DFT results

Compound; Case; Theory; Remark; Result
[Ga(OH)(H2O)5]²⁺ complex in water; octahedral structure, 2S + 1 = 1; B3LYP-D4/C-PCM with no outer waters; -; "gallium–hydroxide bond length 1.846 angstrom; shortest Ga–O(aqua) bond length 2.036 angstrom; longest Ga–water bond distance 2.051 angstrom"
I_Nb defect 0.7 Å beneath the Si-terminated (10-12) surface of NbSi2; I moves off-site on relaxation; r2SCAN+rVV10 on rescaled rev-vdW-DF2 geometries; "the same calculation in rev-vdW-DF2 missed its lab check on pure metals; a host atom moved far off its site; reference state: a host atom moved far off its site"; segregation energy ΔE_seg referenced to a like site 4.1 Å beneath the surface (negative values favour this site) -6.09 eV